First-principles data

We ran r²SCAN+U+rVV10 on CsMnInCl4 [P21/m] and found that its 5p-projected electron count per In site in the occupied bands is 0.9, its 3p-projected electron count per Cl site in the occupied bands is 5.6 and its DOS-weighted average of E − E_VBM over occupied Cl 3p states is -2.62 eV. When K8 Po1 Sb2 [Immm] is calculated with r²SCAN+rVV10, the 6p-projected electron count per Po site in the occupied bands is 5.3 and the DOS-weighted average of E − E_VBM over occupied Po 6p states is -1.91 eV. We ran r²SCAN on Cu2 O7 Sr3 [I4/mmm] and found that its 3d-projected electron count per Cu site in the occupied bands is 8.8, its DOS-weighted average of E − E_F over occupied Cu 3d states is -3.75 eV, its 2p-projected electron count per O site in the occupied bands is 5.1 and its DOS-weighted average of E − E_F over occupied O 2p states is -1.97 eV. We ran r²SCAN on In1 Pd2 Y5 [I4/mcm] and found that its 5p-projected electron count per In site in the occupied bands is 2.8 and its DOS-weighted average of E − E_F over occupied In 5p states is -1.57 eV. When Ca1 Fe1 La1 Ni1 O6 [Pc] is calculated with r²SCAN+U, the 3d-projected electron count per Fe site in the occupied bands is 5.6, the DOS-weighted average of E − E_F over occupied Fe 3d states is -6.18 eV, the 2p-projected electron count per O site in the occupied bands is 5.0 and the DOS-weighted average of E − E_F over occupied O 2p states is -2.84 eV. We ran r²SCAN on Na₄Cr₂O₈·3H₂O [Fdd2] and found that its 3d-projected electron count per Cr site in the occupied bands is 3.9, its DOS-weighted average of E − E_VBM over occupied Cr 3d states is -3.32 eV, its 2p-projected electron count per O site in the occupied bands is 4.9, its DOS-weighted average of E − E_VBM over occupied O 2p states is -2.02 eV, its 1s-projected electron count per H site in the occupied bands is 0.4 and its DOS-weighted average of E − E_VBM over occupied H 1s states is -6.36 eV. When Bi6 In8 Sr1 [R-3] is calculated with r²SCAN+rVV10, the 5s-projected electron count per In site in the occupied bands is 1.5, the DOS-weighted average of E − E_F over occupied In 5s states is -4.72 eV, the 5p-projected electron count per In site in the occupied bands is 1.6, the 6s-projected electron count per Bi site in the occupied bands is 1.7, the DOS-weighted average of E − E_F over occupied Bi 6s states is -10.97 eV and the 6p-projected electron count per Bi site in the occupied bands is 3.4. When As1 P1 Te2 Y4 [P2/m] is calculated with r²SCAN+rVV10, the 4d-projected electron count per Y site in the occupied bands is 2.1, the 4s-projected electron count per As site in the occupied bands is 1.5, the DOS-weighted average of E − E_F over occupied As 4s states is -11.40 eV, the 4p-projected electron count per As site in the occupied bands is 3.9, the DOS-weighted average of E − E_F over occupied As 4p states is -3.29 eV and the 3p-projected electron count per P site in the occupied bands is 4.0.